Computed values

## Sc₆BC (P2/c, #13), superlattice with a 2 + 2 repeat
PET-OMat-S (machine-learned potential) results
volume: 20.6 Å³/atom